Calculated properties

a free-standing (111) film of 5 cation layers cut from polar orthorhombic (Pca21) HfO2, polar axis c, with 3 H2O taken up on each face per 45 Å² cell | PBEsol on r²SCAN+rVV10 geometries (remark: not checked against measurements; sensitive to the arrangement of H) | vacuum level of the positively polarized surface relative to the negatively polarized surface -1.92 eV